WMoSSe3 (P3m1), +1.5% shear strain between [1-100] and [11-20] by GFN1-xTB (tight binding) → hole effective mass m_h* harmonically averaged over directions 0.684 m_e, elastic strain energy 0.866 meV per atom, shear stress τ 0.980 GPa
Ca2 O6 Sn1 Ti1 (Pmm2, orthorhombic) by GGA-PBEsol → E_f -2.72 eV per atom